Calculated properties

PBEsol run on Ca-Pd-Sn compound CaPd₁₂Sn₃ [P4/mmm], gallium at the tin position (Ga_{Sn}) (site 2 of 2), 1 in 6 finished: electronic density of states near the Fermi level (within about 0.4 eV) = 0.610 states/eV per atom